Computed values

- RbSnCl3 (rubidium trichlorostannate) (P21/m, #11), (1 0 0) facet, 16.5 Å thick layer: HSEsol electron affinity 2.4 eV
- Li2CdSiS4(1 0 0) surface (I-4, #82), 8.4 Å thick layer: hybrid DFT (HSE06) electron affinity 2.6 eV